TaMo2 (P4/mmm)
functional: GGA-PBEsol
lowest optical phonon at the zone centre (negative if imaginary): 81.75 cm⁻¹
resistivity from phonons at 300 K (in the basal plane): 4.407 μΩ cm
resistivity from phonons at 300 K (along c): 5.081 μΩ cm
electron-phonon coupling constant λ: 0.250
electrons' mean free path at 300 K: 18.53 nm

Zr2Ta2Rh (I4/mmm)
functional: GGA-PBEsol
lowest optical phonon at the zone centre (negative if imaginary): 84.03 cm⁻¹
resistivity from phonons at 300 K (in the basal plane): 27.12 μΩ cm
resistivity from phonons at 300 K (along c): 74.67 μΩ cm
electron-phonon coupling constant λ: 0.693
electrons' mean free path at 300 K: 3.096 nm

NiCu4 (I4/m), fixed TiCu4 cell
functional: PET-OMat-S (machine-learned potential)
lowest optical phonon at the zone centre (negative if imaginary): 132.5 cm⁻¹

Mg2CdZnO4 (R-3m)
functional: GGA-PBEsol
lowest optical phonon at the zone centre (negative if imaginary): 87.71 cm⁻¹
mean electronic relative permittivity: 4.412
long-wavelength refractive index (mean over directions): 2.100